First-principles data

formula; symmetry; case; method; remark; result; expt.
LiFeP; P4/nmm; (100) surface, 7.3 Å film; DFT (PBEsol); doubtful; WF 4.29 eV; -
BiBr3; C2/m; -; r2SCAN+D3(BJ); -; "lattice parameter a 7.161 Å; lattice parameter b 12.39 Å; cell parameter along the c axis 6.854 Å; mass density 5.219 g/cm³; avg. NN distance r_NN 2.875 Å; lattice angle β of the conventional cell 110.2 °"; BiBr3 (P21/c): density = 5.69 g/cm³